DFT results

SrPtAl6 in P4/mmm by r2SCAN → average volume per atom 20.0 Å³ per atom
tetragonal Zr2Si(100) slab in I4/mmm, 5.8-Å-thick slab by r2SCAN → avg. NN distance r_NN 2.770 Å, extent of the slab's atomic coordinates along the surface normal 4.633 Å, shortest interatomic distance 2.680 Å